DFT results

single Cl adatom on the W(100) surface by r2SCAN+rVV10 (remark: the slab's magnetism may be an artefact) -> shortest adatom–W bond length at the saddle point of the hop with the lowest activation energy 2.45 angstrom, adatom z coordinate at the saddle point of the easiest hop, with the clean surface's topmost atom at z = 0 1.92 angstrom, Bader charge at the saddle point for the most favorable hop -0.67 e, magnitude of the adatom's Hirshfeld magnetic moment (spin only) at the easiest hop's transition state 0.00 μB